First-principles data

## LaCN₂Br [P2₁/m]
r2SCAN meta-GGA results
mean nearest-neighbour (NN) distance of bromine for a coordination number of 16: 3.365 Å